First-principles data

DD-PBE0 on HSE06 geometries run on diamond cubic Si, Nb interstitial (Nb_i), charge +2, spin 3/2, about Td symmetry, nucleus: Si with 4 Si at 2.36 Å, 9.73 Å from the atom with the most spin, mean of 12 alike (remark: sensitive to the k-mesh) finished: Voronoi atomic spin population ρ = 0.004 electrons